Computed values

Task: estimate the mBJ result for SrHOCl [P63mc] (+0.75% biaxial strain in the (11-20) plane) (remark: doubtful).
Answer: harmonic average of the effective mass of holes over crystal directions 8.751 m0

Task: estimate the GFN1-xTB (tight binding) result for hexagonal WMo2Se6 [#187] (remark: doubtful: it relaxed to a cell whose proportions differ from the given one's by over 8%).
Answer: harmonic average of the effective mass of holes over crystal directions 0.827 m0

Q: What does PBEsol give for rhombohedral NaBrF2 [#166] (under 5 GPa)?
A: The harmonic average of the effective mass of holes over crystal directions is 0.979 m0.

Task: estimate the PBEsol result for rhombohedral GaAl3BP5 [#160].
Answer: harmonic average of the effective mass of holes over crystal directions 0.299 m0